Relaxed structures from a DFT study of an ordered monolayer of the phosphonic acid C12H24F3O3P (R-PO(OH)2 → RPO3H* + H*, R = 12,12,12-trifluorododecyl, H* on a surface anion) on bare rutile TiO2(110)

They can include metastable forms, forms that only their symmetry keeps from distorting, and reference structures, such as a clean host or a free molecule. Many lattices were held, and may come from another functional. Learned potentials proposed many of the starting structures, and made any amorphous part.

A slab (36 C, 9 F, 80 H, 61 O, 3 P and 24 Ti atoms), relaxed in rev-vdW-DF2 with the first 36 atoms held:
213
Lattice="-10.0405 8.7167 0 -4.7614 -3.4867 0 0 0 48" pbc="T T F"
H -7.898 2.247 1
H -5.517 3.991 1
H -14.108 5.734 1
H -11.728 7.477 1
H -7.152 -0.232 1.433
H -4.771 1.511 1.433
O -8.488 1.582 1.391
O -6.107 3.325 1.391
H -10.982 4.998 1.433
H -8.601 6.741 1.433
O -12.318 6.812 1.391
O -9.937 8.555 1.391
O -6.676 -0.872 2.001
O -4.296 0.872 2.001
O -10.506 4.358 2.001
O -8.126 6.102 2.001
Ti -2.381 -1.743 3.27
O -4.321 -1.591 3.27
Ti -5.486 0 3.27
Ti 0 0 3.27
O -1.94 0.152 3.27
O -6.651 1.591 3.27
Ti -8.591 1.743 3.27
Ti -3.105 1.743 3.27
O -10.531 1.895 3.27
O -4.271 3.335 3.27
Ti -11.697 3.487 3.27
Ti -6.211 3.487 3.27
O -8.15 3.639 3.27
O -12.862 5.078 3.27
Ti -9.316 5.23 3.27
O -10.481 6.821 3.27
O -6.676 -0.872 4.538
O -4.296 0.872 4.538
O -10.506 4.358 4.538
O -8.126 6.102 4.538
O -8.571 1.735 5.305
O -6.194 3.471 5.307
O -14.781 5.224 5.322
O -12.409 6.967 5.321
Ti -6.664 -0.879 6.547
O -2.34 0.714 6.547
Ti -9.762 0.867 6.54
O -10.929 2.463 6.542
O -8.559 4.195 6.548
Ti -10.492 4.355 6.53
O -10.051 6.245 6.548
O -4.727 -1.033 6.559
Ti -4.281 0.863 6.625
O -6.219 1.012 6.565
Ti -7.384 2.613 6.56
O -3.84 2.756 6.551
O -12.43 4.505 6.552
Ti -13.595 6.093 6.573
Ti -8.107 6.099 6.634
Ti -11.216 7.834 6.559
O -8.574 1.712 7.86
O -6.204 3.497 7.86
O -12.393 6.962 7.891
O -10.031 8.709 7.892
O -6.68 -0.889 8.536
O -10.504 4.371 8.524
O -8.115 6.112 8.535
O -4.258 0.867 8.553
O -4.3 -1.588 9.811
O -6.619 1.598 9.795
Ti -8.589 1.708 9.811
Ti -3.077 1.766 9.845
Ti -6.232 3.49 9.808
O -8.179 3.628 9.764
Ti -14.76 5.218 9.839
Ti -9.328 5.224 9.789
Ti -2.371 -1.709 9.852
Ti -5.516 -0.026 9.856
O -1.917 0.141 9.932
O -10.512 1.891 9.855
O -4.292 3.318 9.891
Ti -11.61 3.546 9.889
O -12.85 5.041 9.853
O -10.447 6.83 9.904
O -6.664 -0.863 11.063
O -4.303 0.871 11.128
O -10.449 4.345 11.071
O -8.058 6.042 11.152
H -7.596 5.397 11.736
O -8.41 1.768 11.818
O -6.547 3.545 11.83
O -12.522 6.832 11.839
O -4.59 -3.351 11.928
H -4.248 0.856 12.142
H -9.479 4.104 12.392
H -6.858 -0.887 12.478
P -7.685 2.856 12.626
P -13.474 6.025 12.743
H -12.211 4.051 12.904
H -1.075 0.021 13.079
O -8.755 3.943 13.087
O -6.959 -0.934 13.521
H -4.086 -0.758 13.738
O -4.013 0.757 13.726
C -12.579 4.76 13.66
H -6.371 1.355 13.818
O -4.055 -1.781 13.853
H -10.895 6.101 13.948
O -1.581 0.054 13.953
C -6.976 2.218 14.137
P -2.624 1.211 14.184
H -5.519 3.831 14.157
H -13.321 4.218 14.275
C -11.424 5.315 14.517
H -10.685 4.508 14.668
H -7.793 1.827 14.77
C -6.087 3.225 14.887
H -5.331 2.638 15.435
H -7.601 4.713 15.394
H -6.093 -0.183 15.656
H -12.722 6.529 15.759
C -2.585 1.56 15.946
H -10.231 2.345 15.881
C -6.806 4.126 15.891
C -11.85 5.863 15.882
H -10.447 7.492 15.931
H -3.559 2.026 16.173
H -5.253 -1.534 16.414
C -6.214 -0.989 16.398
H -2.566 0.594 16.479
H -12.187 5.025 16.525
C -10.579 1.572 16.595
H -7.314 3.49 16.645
C -10.732 6.64 16.578
H -9.827 6.006 16.672
H -9.674 0.99 16.871
H -5.475 1.478 17.361
H -12.021 2.835 17.615
H -7.532 0.079 17.729
H -4.651 -3.243 17.821
C -6.518 -0.367 17.761
H -9.803 3.962 17.831
H -2.072 -1.033 17.875
C -11.117 2.243 17.858
C -11.132 7.172 17.955
H -4.507 0.291 18.249
C -5.525 0.721 18.167
H -6.557 -1.149 18.543
C -10.072 3.141 18.523
C -10.113 8.144 18.548
H -6.682 4.949 18.574
H -9.141 2.556 18.67
H -11.298 6.328 18.652
H -9.137 7.633 18.672
H -4.844 3.271 19.117
H -6.91 1.853 19.38
C -5.898 1.411 19.478
H -4.166 -1.607 19.63
H -11.438 4.307 19.737
H -1.513 0.476 19.774
H -9.195 5.453 19.78
C -0.503 0.033 19.884
C -4.91 2.495 19.905
C -10.501 3.729 19.866
H -3.896 2.055 19.983
H -5.978 0.654 20.282
C -4.297 -2.39 20.402
C -9.427 4.628 20.482
H -13.336 5.873 20.544
H -10.746 2.908 20.569
H -8.488 4.049 20.587
H -10.651 7.947 20.64
H -8.915 1.505 21.054
C -5.277 3.141 21.239
H -6.264 3.639 21.152
H -5.738 -1.276 21.578
H -3.686 0.137 21.565
C -4.748 -1.753 21.715
H -10.772 5.761 21.744
H -8.563 6.97 21.719
H -8.008 0.16 21.759
C -9 0.65 21.753
C -9.818 5.208 21.84
H -5.408 2.345 21.998
H -2.742 -1.182 22.278
C -3.748 -0.727 22.252
C -8.75 6.137 22.422
H -4.898 -2.543 22.471
H -7.795 5.589 22.523
H -10.02 4.385 22.551
C -9.319 1.147 23.162
H -10.264 1.72 23.16
H -8.089 2.94 23.205
F -2.904 1.812 23.49
F -12.763 5.292 23.54
C -4.118 -0.249 23.658
H -5.086 0.282 23.661
H -7.245 1.455 23.676
H -10.131 7.22 23.721
C -8.204 1.997 23.77
H -4.734 3.76 23.815
C -9.163 6.696 23.786
H -4.211 -1.105 24.347
C -3.099 0.683 24.257
F -1.861 0.094 24.379
C -12.938 4.193 24.357
F -11.684 3.656 24.527
H -9.275 5.888 24.526
C -8.464 2.299 25.247
F -7.269 4.371 25.277
H -9.415 2.84 25.384
F -3.451 1.115 25.499
F -13.329 4.676 25.57
H -8.533 1.364 25.828
F -6.143 2.55 25.776
C -7.382 3.134 25.876
F -7.604 3.363 27.201

A slab (36 C, 9 F, 80 H, 61 O, 3 P and 24 Ti atoms), relaxed in rev-vdW-DF2 with the first 36 atoms held:
213
Lattice="4.7614 3.4867 0 -7.6598 10.4601 0 0 0 48" pbc="T T F"
H -3.136 5.734 1
H -0.756 7.477 1
H -6.966 10.964 1
H -4.586 12.707 1
H -0.01 4.998 1.433
H 2.371 6.741 1.433
O -1.346 6.812 1.391
O 1.035 8.555 1.391
H -3.84 10.228 1.433
O -5.176 12.042 1.391
H -1.459 11.971 1.433
O -2.795 13.785 1.391
O -1.915 2.615 2.001
O 0.466 4.358 2.001
O -5.745 7.845 2.001
O -3.364 9.588 2.001
Ti 0 0 3.27
Ti 2.381 1.743 3.27
O 0.441 1.895 3.27
Ti -0.725 3.487 3.27
O 2.821 3.639 3.27
O -1.89 5.078 3.27
Ti -3.83 5.23 3.27
Ti 1.656 5.23 3.27
O 0.491 6.821 3.27
Ti -1.449 6.973 3.27
O -3.389 7.125 3.27
Ti -4.555 8.717 3.27
O -1.008 8.869 3.27
O -5.72 10.308 3.27
Ti -2.174 10.46 3.27
O -3.339 12.052 3.27
O -1.915 2.615 4.538
O 0.466 4.358 4.538
O -5.745 7.845 4.538
O -3.364 9.588 4.538
O -3.812 5.214 5.316
O -1.418 6.959 5.317
O -7.636 10.443 5.307
O -5.249 12.197 5.307
O 0.035 2.452 6.525
Ti -1.895 2.606 6.533
O 2.426 4.202 6.546
O -1.458 4.496 6.549
O -3.784 7.682 6.53
Ti -3.342 9.576 6.548
Ti -6.438 11.319 6.545
Ti 0.476 4.337 6.621
Ti -2.624 6.094 6.556
O 0.926 6.242 6.571
Ti -5.726 7.833 6.631
Ti -0.232 7.831 6.563
O -1.404 9.425 6.55
O -5.279 9.732 6.557
O -2.906 11.468 6.574
Ti -4.067 13.07 6.561
O 2.383 1.747 7.865
O -3.79 5.213 7.881
O -1.447 6.966 7.884
O -7.636 10.471 7.86
O -1.874 2.613 8.536
O 0.463 4.317 8.536
O -5.691 7.835 8.544
O -3.341 9.536 8.529
Ti 1.669 5.226 9.705
O -3.309 12.025 9.743
O 2.842 3.631 9.825
Ti -3.809 5.232 9.841
O 0.497 6.775 9.813
Ti -1.417 6.951 9.82
O -0.969 8.87 9.799
Ti -7.59 10.416 9.807
Ti -2.192 10.415 9.849
Ti -5.256 12.215 9.828
O 0.476 1.877 9.917
O -1.847 5.072 9.918
O -3.366 7.094 9.922
Ti -4.501 8.724 9.851
O -5.682 10.304 9.855
Ti -0.787 3.401 9.977
O 0.494 4.338 11.145
O 2.833 6.024 11.083
O -3.34 9.594 11.072
O -0.988 11.332 11.108
O 0.854 8.534 11.838
O -2.925 13.758 11.806
H 1.017 3.904 11.861
O -1.336 7.2 11.897
O -5.032 12.278 11.872
H -5.779 7.921 12.123
H 2.792 4.958 12.217
H -3.631 9.725 12.549
P 3.484 2.875 12.593
P -0.174 7.826 12.733
O 2.584 4.171 12.846
H -2.601 7.178 12.927
H 0.548 5.628 13.065
H -2.144 3.547 13.546
O -3.782 9.68 13.574
C 0.529 6.507 13.726
O -5.598 7.859 13.686
H -0.859 9.8 13.664
O -3.15 7.169 13.782
O -0.772 8.789 13.813
P -4.199 8.28 14.137
H -3.215 11.892 14.239
C 1.911 6.741 14.346
C -3.721 12.869 14.262
H -6.596 10.424 14.4
H -0.232 6.306 14.503
H -0.335 1.009 14.679
H 2.262 5.761 14.716
H 2.991 2.292 14.821
C -7.585 10.464 14.889
H -2.94 5.286 15.113
H -0.605 4.255 15.35
C -2.76 4.266 15.489
C -4.104 8.41 15.922
H -1.946 8.639 15.93
C -1.378 4.183 16.141
H -2.834 10.151 16.118
H 1.216 7.546 16.244
H -4.175 7.37 16.294
H -5.006 8.936 16.275
C -2.824 9.089 16.426
C -7.436 10.299 16.402
H -5.439 11.127 16.473
H -1.247 3.175 16.584
H -2.382 12.742 16.634
H 0.946 1.845 16.794
H -1.207 6.25 16.766
H 4.004 3.477 16.893
H 1.056 5.181 16.997
C -6.406 11.261 16.999
C -1.095 5.239 17.207
C 0.304 5.094 17.807
C -2.666 8.986 17.941
H -0.543 9.385 17.889
H -1.855 5.172 18.012
H 0.419 4.069 18.213
H -2.592 7.92 18.23
H -1.538 10.814 18.212
H -3.571 9.377 18.446
C -1.435 9.735 18.448
H 0.496 7.134 18.518
C -6.187 11.07 18.499
H -4.135 11.753 18.472
H 2.777 6.098 18.651
H -5.959 10.002 18.697
H 2.362 2.542 18.93
C 0.628 6.105 18.907
H 0.533 0.82 19.046
C -5.055 11.929 19.065
C 2.043 5.945 19.466
H -0.107 5.997 19.732
H 2.18 4.903 19.812
H -3.846 6.555 19.829
C -1.188 9.561 19.944
H -1.063 8.483 20.166
H -2.511 4.46 20.275
H -4.87 7.923 20.281
H -0.247 3.372 20.441
C -4.725 6.836 20.444
H -2.084 9.885 20.509
C -4.764 11.649 20.539
H -2.693 12.286 20.486
C -2.41 3.411 20.619
H -4.548 10.568 20.663
H 3.837 3.079 21.023
H -5.671 11.846 21.142
C -3.596 12.458 21.105
C -1.017 3.2 21.215
H 1.595 6.761 21.416
H -0.914 2.15 21.543
H -2.304 7.043 21.753
C -4.41 6.575 21.915
H -0.845 5.188 22.099
H 0.475 8.972 22.071
F 1.612 4.14 22.169
H -3.3 8.394 22.306
C -0.773 4.129 22.405
C -3.16 7.301 22.41
H -5.994 9.299 22.548
H -0.516 10.357 22.537
H -3.061 11.025 22.629
C -3.294 12.105 22.561
C 0.573 3.95 23.054
H -7.15 10.5 23.15
H -1.528 3.96 23.191
H -4.204 12.254 23.171
C -2.142 12.91 23.164
F 0.742 2.7 23.578
H -0.699 7.416 23.758
C -2.82 6.966 23.859
H -2.684 5.874 23.965
F 0.77 4.843 24.074
H -1.715 8.778 24.269
C -1.576 7.687 24.373
H -3.678 7.22 24.504
F -4.326 9.704 24.553
H -1.555 11.407 24.638
C -1.85 12.47 24.602
H -2.746 12.578 25.237
C -5.508 9.766 25.263
F -5.805 11.096 25.388
F 1.063 7.725 25.697
C -1.297 7.347 25.839
H -1.134 6.264 25.969
F -0.198 9.415 26.327
C -0.084 8.046 26.389
H -2.152 7.631 26.475
F -5.225 9.301 26.516
F 0.149 7.732 27.695

A slab (8 H, 52 O and 24 Ti atoms), relaxed in rev-vdW-DF2 with the first 36 atoms held:
84
Lattice="4.7614 3.4867 0 -7.6598 10.4601 0 0 0 48" pbc="T T F"
H -3.136 5.734 1
H -0.756 7.477 1
H -6.966 10.964 1
H -4.586 12.707 1
H -0.01 4.998 1.433
H 2.371 6.741 1.433
O -1.346 6.812 1.391
O 1.035 8.555 1.391
H -3.84 10.228 1.433
O -5.176 12.042 1.391
H -1.459 11.971 1.433
O -2.795 13.785 1.391
O -1.915 2.615 2.001
O 0.466 4.358 2.001
O -5.745 7.845 2.001
O -3.364 9.588 2.001
Ti 0 0 3.27
Ti 2.381 1.743 3.27
O 0.441 1.895 3.27
Ti -0.725 3.487 3.27
O 2.821 3.639 3.27
O -1.89 5.078 3.27
Ti -3.83 5.23 3.27
Ti 1.656 5.23 3.27
O 0.491 6.821 3.27
Ti -1.449 6.973 3.27
O -3.389 7.125 3.27
Ti -4.555 8.717 3.27
O -1.008 8.869 3.27
O -5.72 10.308 3.27
Ti -2.174 10.46 3.27
O -3.339 12.051 3.27
O -1.915 2.615 4.538
O 0.466 4.358 4.538
O -5.745 7.845 4.538
O -3.364 9.588 4.538
O -3.808 5.219 5.325
O -1.427 6.963 5.326
O -7.638 10.449 5.325
O -5.257 12.193 5.325
Ti -2.622 6.1 6.496
Ti -0.239 7.842 6.494
Ti -6.451 11.33 6.493
Ti -4.07 13.072 6.498
O 0.053 2.438 6.578
O 2.434 4.182 6.58
O -1.47 4.518 6.593
O 0.911 6.261 6.592
O -3.776 7.667 6.581
O -1.396 9.411 6.582
O -5.3 9.747 6.596
O -2.919 11.491 6.596
Ti -1.899 2.608 6.724
Ti 0.48 4.354 6.724
Ti -5.73 7.84 6.725
Ti -3.35 9.583 6.725
O -3.812 5.224 7.886
O -1.432 6.967 7.887
O -7.643 10.454 7.886
O -5.262 12.195 7.887
O -1.898 2.602 8.581
O 0.484 4.348 8.581
O -5.724 7.832 8.581
O -3.345 9.577 8.58
Ti -3.81 5.218 9.694
Ti -1.429 6.962 9.694
Ti -7.64 10.448 9.694
Ti -5.259 12.191 9.695
O 0.489 1.844 10.025
O 2.869 3.587 10.028
O -1.899 5.103 10.024
O 0.483 6.848 10.025
O -3.341 7.075 10.026
O -0.961 8.818 10.027
O -5.728 10.333 10.023
O -3.347 12.077 10.026
Ti -0.706 3.475 10.083
Ti 1.677 5.216 10.081
Ti -4.536 8.703 10.082
Ti -2.154 10.447 10.083
O -1.897 2.603 11.161
O 0.483 4.346 11.161
O -5.725 7.833 11.161
O -3.344 9.576 11.161

A slab (36 C, 9 F, 80 H, 61 O, 3 P and 24 Ti atoms), relaxed in rev-vdW-DF2 with the first 36 atoms held:
213
Lattice="9.5227 6.9734 0 -3.8299 5.23 0 0 0 48" pbc="T T F"
H -3.136 5.734 1
H -0.756 7.477 1
H 1.625 9.221 1
H 4.006 10.964 1
H -0.01 4.998 1.433
H 2.371 6.741 1.433
O -1.346 6.812 1.391
H 4.751 8.485 1.433
O 1.035 8.555 1.391
H 7.132 10.228 1.433
O 3.415 10.299 1.391
O 5.796 12.042 1.391
O -1.915 2.615 2.001
O 0.466 4.358 2.001
O 2.846 6.102 2.001
O 5.227 7.845 2.001
Ti 0 0 3.27
Ti 2.381 1.743 3.27
O 0.441 1.895 3.27
Ti -0.725 3.487 3.27
Ti 4.761 3.487 3.27
O 2.821 3.639 3.27
O -1.89 5.078 3.27
Ti 1.656 5.23 3.27
Ti 7.142 5.23 3.27
O 5.202 5.382 3.27
O 0.491 6.821 3.27
Ti 4.037 6.973 3.27
O 7.583 7.125 3.27
O 2.871 8.565 3.27
Ti 6.417 8.717 3.27
O 5.252 10.308 3.27
O -1.915 2.615 4.538
O 0.466 4.358 4.538
O 2.846 6.102 4.538
O 5.227 7.845 4.538
O -3.811 5.225 5.314
O -1.435 6.953 5.3
O 0.957 8.717 5.299
O 3.331 10.451 5.31
O 2.416 4.199 6.538
Ti -2.608 6.102 6.548
O 0.924 6.241 6.546
O 7.172 7.687 6.54
Ti -0.219 7.85 6.535
Ti 5.24 7.851 6.531
O 5.689 9.736 6.539
O 0.036 2.457 6.558
Ti -1.894 2.605 6.591
Ti 0.483 4.353 6.6
O -1.464 4.494 6.574
O 4.805 5.954 6.56
Ti 2.859 6.087 6.585
O 3.304 7.987 6.557
Ti 2.154 9.594 6.584
Ti 4.519 11.326 6.56
O -1.433 6.967 7.843
O 0.947 8.701 7.836
O 3.345 10.458 7.878
O 5.684 12.191 7.889
O 2.847 6.078 8.539
O 5.249 7.909 8.535
O 0.493 4.367 8.55
O 7.602 9.549 8.557
O 5.19 5.396 9.714
Ti 4.033 6.976 9.691
Ti 0.009 0.037 9.82
O 0.451 1.896 9.807
Ti 4.739 3.515 9.818
O 2.824 3.639 9.848
O -1.896 5.044 9.774
O 0.52 6.824 9.818
Ti -1.396 6.944 9.793
O 2.912 8.565 9.815
Ti 6.439 8.756 9.817
Ti -0.657 3.527 9.885
Ti 7.146 5.232 9.88
O 7.599 7.119 9.921
Ti 1.62 5.199 9.97
O 5.25 10.303 9.983
O -1.892 2.606 11.139
O 0.451 4.363 11.092
O 2.891 6.155 11.145
O 5.278 7.76 11.12
O 4.826 3.569 11.74
O -1.467 6.828 11.729
H 5.72 7.118 11.722
O 6.771 5.195 11.845
H 2.76 6.769 11.927
O 0.23 0.203 11.964
H 7.455 9.643 12.144
P 2.147 9.335 12.644
P 1.326 1.024 12.711
H 0.066 2.999 12.972
H 5.147 11.363 13.004
O 3 8.137 13.089
H 2.532 3.478 13.241
H 4.512 5.677 13.623
H 4.216 8.268 13.648
C 0.707 2.422 13.652
H -1.898 4.335 13.705
O 7.21 9.836 13.694
O -1.767 5.355 13.767
O 4.844 10.821 13.803
H 0.764 5.165 13.947
C 5.11 4.843 14.036
C 1.876 3.313 14.112
O 5.205 8.317 14.136
H 4.391 4.054 14.319
P 5.833 9.717 14.345
H 0.078 2.056 14.48
C 1.449 4.676 14.663
H 2.347 5.319 14.707
H 2.479 2.773 14.867
H 6.597 6.092 14.997
C 5.881 5.303 15.272
H 2.633 9.687 15.689
H 4.28 6.617 15.833
H 0.154 6.718 15.928
H -0.191 4.207 16.029
H 8.941 6.804 15.983
C 0.817 4.666 16.057
H -2.653 5.019 16.147
C 5.908 10.034 16.125
C 4.905 5.844 16.318
H 6.783 9.492 16.527
C 5.938 11.522 16.507
H 4.213 5.042 16.642
C 0.735 6.085 16.626
H 1.758 6.512 16.637
H 5.009 9.558 16.558
H 1.429 4.036 16.737
H 6.388 7.146 17.191
C 5.583 6.467 17.535
H 4.064 7.983 17.766
H 3.875 3.132 17.868
H 8.485 8.345 17.857
H 0.708 1.62 17.99
H -0.941 5.964 18.004
C 0.14 6.206 18.029
C 5.784 11.741 18.012
H 6.08 5.684 18.143
C -0.129 1.005 18.377
C 4.605 7.257 18.405
H 4.924 11.149 18.381
H -2.846 4.382 18.544
C 0.355 7.604 18.615
H 0.606 5.456 18.7
H 3.823 6.579 18.802
H 1.443 7.757 18.762
H 6.067 8.661 19.156
C 5.269 8.006 19.558
H 2.37 2.754 19.736
H 3.78 9.566 19.693
H -1.541 2.985 19.775
H 0.187 3.342 19.832
H 4.1 4.719 19.85
C -0.281 1.229 19.88
C 3.456 2.656 19.931
H 5.783 7.284 20.225
C -0.592 2.676 20.255
H 8.439 7.544 20.268
H 0.65 0.912 20.391
C 4.284 8.845 20.369
C 3.983 3.922 20.609
H -0.261 7.028 20.621
H 3.48 8.194 20.761
H 5 3.72 20.994
H 5.722 10.274 21.124
H 2.163 4.853 21.323
C 4.933 9.607 21.522
C 3.105 4.457 21.744
H -1.912 4.686 21.705
H -0.173 4.995 21.678
H 7.241 5.906 21.671
C -0.682 2.901 21.763
H 4.365 6.236 21.811
C -0.949 4.357 22.144
H -1.475 2.255 22.187
H 0.262 2.572 22.238
H 5.447 8.89 22.194
C 3.936 10.425 22.34
H 2.83 3.647 22.441
C 3.842 5.562 22.512
F 2.022 7.112 22.59
H 3.162 9.75 22.748
H 5.343 11.898 23.073
H 4.6 5.126 23.182
C 2.955 6.436 23.354
H -0.32 6.655 23.458
C 4.595 11.196 23.483
C -0.95 4.602 23.652
H -2.071 6.465 23.685
H 6.828 7.442 23.681
C -1.086 6.083 24.008
F 3.675 7.401 24.015
H -1.761 4.022 24.13
H -0.007 4.215 24.077
H 5.139 10.492 24.138
F 2.254 5.747 24.295
C 7.399 6.741 24.313
H 6.675 6.057 24.787
F -0.6 1.501 24.933
F 3.967 3.227 25.204
C 8.021 7.557 25.416
C -0.907 6.325 25.508
F 1.796 3.205 25.556
C 2.963 2.555 25.869
H 0.041 5.884 25.858
H -1.725 5.868 26.089
F 7.085 8.263 26.118
F 8.703 6.785 26.317
F 3.179 2.755 27.201

A slab (24 C, 6 F, 54 H, 45 O, 2 P and 18 Ti atoms), relaxed in rev-vdW-DF2 with the first 27 atoms held:
149
Lattice="-8.5913 1.7433 0 1.4492 -6.9734 0 0 0 48" pbc="T T F"
H -6.449 -4.726 1
H -4.068 -2.983 1
H -1.687 -1.239 1
H -3.322 -5.462 1.433
H -0.941 -3.719 1.433
O -4.658 -3.648 1.391
O -2.277 -1.905 1.391
H -7.152 -0.232 1.433
O -8.488 1.582 1.391
O -0.466 -4.358 2.001
O -6.676 -0.872 2.001
O -4.296 0.872 2.001
O -5.202 -5.382 3.27
Ti -1.656 -5.23 3.27
O -2.821 -3.639 3.27
Ti -4.761 -3.487 3.27
Ti 0.725 -3.487 3.27
O -6.701 -3.335 3.27
O -0.441 -1.895 3.27
Ti -2.381 -1.743 3.27
O -4.321 -1.591 3.27
Ti -5.486 0 3.27
Ti 0 0 3.27
O -1.94 0.152 3.27
O -0.466 -4.358 4.538
O -6.676 -0.872 4.538
O -4.296 0.872 4.538
O -4.731 -3.51 5.317
O -2.352 -1.77 5.312
O -8.56 1.721 5.315
O -0.892 -6.278 6.524
O -7.09 -2.783 6.517
Ti -3.54 -2.64 6.542
O -4.71 -1.039 6.531
Ti -1.155 -0.882 6.528
Ti -5.922 -4.363 6.565
Ti -0.432 -4.378 6.62
O -2.384 -4.221 6.579
O -0.004 -2.478 6.582
Ti -6.648 -0.886 6.621
Ti -4.272 0.847 6.571
O -6.219 1.008 6.573
O -7.14 -5.218 7.879
O -4.761 -3.489 7.885
O -2.365 -1.748 7.863
O -0.38 -4.441 8.53
O -6.609 -0.939 8.544
O -4.27 0.829 8.532
Ti -1.62 -5.316 9.773
O -2.777 -3.687 9.78
Ti -4.715 -3.53 9.831
O -0.374 -1.939 9.763
Ti -2.334 -1.833 9.76
Ti -8.555 1.686 9.8
O -5.189 -5.431 9.859
Ti -7.733 -1.737 9.881
O -4.255 -1.641 9.929
O -1.921 0.099 9.885
O -6.678 -3.39 9.958
Ti -5.409 -0.001 9.986
O -0.499 -4.304 11.137
O -6.63 -0.898 11.122
O -4.216 0.853 11.088
H -1.015 -3.63 11.645
O -4.596 -3.638 11.812
O -2.042 -1.966 11.863
O -0.209 -0.195 11.921
H -3.218 0.495 12.274
H -5.81 -1.202 12.434
P -1.44 -0.799 12.666
H -6.78 -4.39 12.824
O -2.528 0.289 12.999
P -5.049 -3.096 13.154
O -5.203 -1.533 13.195
O -6.425 -3.732 13.544
H -3.687 -5.606 13.887
H -0.316 -3.333 13.973
H -2.876 -3.192 14.008
H -7.575 -0.43 13.957
C -0.923 -1.266 14.328
C -3.852 -3.5 14.418
C 0.071 -2.422 14.469
C -3.827 -4.988 14.792
H -0.504 -0.341 14.767
H -1.852 -1.475 14.886
H -4.8 -5.274 15.232
H -1.73 -5.042 15.306
H -4.064 -2.874 15.303
H -4.018 -0.419 15.468
H 0.869 -4.792 15.613
H -6.348 -1.95 15.67
C -2.701 -5.264 15.789
C 0.339 -2.729 15.95
C -7.316 -2.174 16.154
C -4.127 0.278 16.32
H -7.829 -0.085 16.438
H -0.626 -2.929 16.457
H -2.795 -4.564 16.644
H -5.101 0.043 16.794
H -2.03 0.289 16.852
H -2.845 -2.087 17.122
H -6.607 -4.63 17.221
H -5.194 -3.565 17.248
C -3.003 0.063 17.333
C -7.072 -2.553 17.614
C -6.155 -3.771 17.758
C -2.957 -1.34 17.932
H 0.552 -4.507 18.112
H -1.66 -6.172 18.154
H -6.627 -1.694 18.155
H -3.925 -1.565 18.423
H -0.855 -1.304 18.442
H -3.996 -5.174 18.829
H -1.658 -3.673 18.787
H -6.855 0.726 18.834
C -1.822 -1.516 18.94
C -5.878 -4.166 19.208
C -4.953 -5.378 19.35
C -1.773 -2.904 19.576
H -6.836 -4.38 19.722
H -5.429 -3.305 19.741
H -1.925 -0.759 19.741
H -2.74 -3.11 20.074
H 0.331 -2.912 20.078
H -5.687 -0.864 20.514
H -4.254 0.181 20.501
C -0.642 -3.033 20.594
H -0.511 -5.203 20.656
C -6.126 1.24 20.811
C -5.227 0.018 20.999
H -4.217 -4.864 21.316
H -0.716 -2.203 21.318
H -7.087 1.067 21.329
C -0.65 -4.358 21.357
H -1.632 -4.496 21.842
H -7.151 -2.475 21.947
F -4.769 -2.638 22.241
F -2.936 -1.435 22.189
F 0.844 -6.73 22.386
C 0.455 -4.373 22.414
C -5.002 -0.266 22.487
C -4.182 -1.499 22.756
H -5.963 -0.398 23.012
H -4.48 0.574 22.974
H 0.297 -3.563 23.147
C 0.551 -5.656 23.194
F -0.617 -5.965 23.844
F -7.062 -3.862 24.145
F -4.003 -1.726 24.086
